Computed values

Task: estimate the ωB97X-D3(BJ) result for the reactant complex of the gas-phase oxidative addition CuCp + CH3OH → CuH(CH3O)Cp (2S+1 = 1).
Answer: entropy at 298 K and 1 bar relative to the separated reactants -125.3 J/(mol K) and total Hirshfeld charge on the first reactant's atoms -0.17 e

Task: estimate the ωB97X-D3(BJ) result for the reactant adduct in the vapor-phase protolysis step Nb(OH)₃Cl₂ + H₂O → Nb(OH)₄Cl + HCl (2S+1 = 1).
Answer: entropy at 298 K and 1 bar relative to the separated reactants -144.5 J/(mol K) and total Hirshfeld charge on the first reactant's atoms -0.17 e

Task: estimate the ωB97X-D3(BJ) result for the reactant complex of the gas-phase protolysis ScBr3 + PH3 → Sc(PH2)Br2 + HBr (singlet).
Answer: entropy at 298 K and 1 bar relative to the separated reactants -138.8 J/(mol K) and total Hirshfeld charge on the first reactant's atoms -0.30 e

Q: What does ωB97X-D3(BJ) give for the pre-reaction complex of the gas-phase ligand exchange AlHCl₂ + BH₃ → AlH₂Cl + BH₂Cl (2S+1 = 1)?
A: The entropy at 298 K and 1 bar relative to the separated reactants is -144.2 J/(mol K), the Al-B distance (additional bond between the two reactants) is 2.13 Å, the Al-B Mayer bond order (additional bond between the two reactants) is 0.42, the H-B distance (additional bond between the two reactants) is 1.29 Å, the H-B Mayer bond order (additional bond between the two reactants) is 0.51 and the total Hirshfeld charge on the first reactant's atoms is 0.15 e.

Q: What does ωB97X-D3(BJ) give for the reactant complex of the gas-phase abstraction Rh(cod)Cp + F → Rh(cyclo[CH2CH2CHCHCH2CHCHCH])Cp + HF (doublet; cod: 1,5-cyclooctadiene)?
A: The entropy at 298 K and 1 bar relative to the separated reactants is -122.8 J/(mol K), the Rh-F distance (additional bond between the two reactants) is 2.21 Å, the Rh-F Mayer bond order (additional bond between the two reactants) is 0.56, the total Hirshfeld charge on the first reactant's atoms is 0.44 e and the net spin population on the first reactant's atoms is 0.83.

Task: estimate the ωB97X-D3(BJ) result for the reactant complex of the gas-phase ligand exchange TaH3Cp2 + Al(CH3)3 → TaH2(CH3)Cp2 + AlH(CH3)2 (2S+1 = 1).
Answer: entropy at 298 K and 1 bar relative to the separated reactants -172.5 J/(mol K), Ta-Al distance (additional bond between the two reactants) 3.45 Å, Ta-Al Mayer bond order (additional bond between the two reactants) 0.20 and total Hirshfeld charge on the first reactant's atoms 0.30 e

Q: What does ωB97X-D3(BJ) give for the post-reaction complex of the ligand exchange GaH(C₂H₅)₂ + AlH₃ → GaH₂(C₂H₅) + AlH₂(C₂H₅) in the gas phase (2S+1 = 1)?
A: The entropy at 298 K and 1 bar relative to the separated reactants is -161.2 J/(mol K), the Ga-Al distance (additional bond between the two reactants) is 2.59 Å, the Ga-Al Mayer bond order (additional bond between the two reactants) is 0.35, the Ga-H distance (additional bond between the two reactants) is 1.75 Å, the Ga-H Mayer bond order (additional bond between the two reactants) is 0.45 and the total Hirshfeld charge on the first reactant's atoms is -0.04 e.

Task: estimate the ωB97X-D3(BJ) result for the post-reactive complex in the gas-phase abstraction reaction of WOF₄ with SiH₃ to give WOF₃ and SiH₃F (doublet state).
Answer: entropy at 298 K and 1 bar relative to the separated reactants -120.5 J/(mol K), total Hirshfeld charge on the first reactant's atoms -0.30 e and net spin population on the first reactant's atoms 0.99

Task: estimate the ωB97X-D3(BJ) result for the product complex of the gas-phase protolysis NiCp2 + CH3CH2OH → Ni(CH3CH2O)Cp + CpH (triplet spin state).
Answer: entropy at 298 K and 1 bar relative to the separated reactants -140.2 J/(mol K), total Hirshfeld charge on the first reactant's atoms 0.24 e and net spin population on the first reactant's atoms 1.80

Q: What does ωB97X-D3(BJ) give for the reactant adduct in the vapor-phase protolysis step Al(CH₃)₂Cl + CH₃SH → Al(CH₃S)(CH₃)Cl + CH₄ (2S+1 = 1)?
A: The entropy at 298 K and 1 bar relative to the separated reactants is -160.5 J/(mol K) and the total Hirshfeld charge on the first reactant's atoms is -0.30 e.

Q: What does ωB97X-D3(BJ) give for the reactant complex of the gas-phase protolysis MoH2(EtCp)2 + HCl → MoH(EtCp)2Cl + H2 (2S+1 = 1)?
A: The entropy at 298 K and 1 bar relative to the separated reactants is -137.3 J/(mol K) and the total Hirshfeld charge on the first reactant's atoms is 0.09 e.

Task: estimate the ωB97X-D3(BJ) result for an intermediate formed when NbI₅ undergoes gas-phase ligand exchange with TiCl₄ to yield NbClI₄ and TiCl₃I (singlet spin state, old bonds retained alongside the new).
Answer: entropy at 298 K and 1 bar relative to the separated reactants -181.4 J/(mol K), I-Ti distance (additional bond between the two reactants) 2.83 Å, I-Ti Mayer bond order (additional bond between the two reactants) 0.58 and total Hirshfeld charge on the first reactant's atoms 0.28 e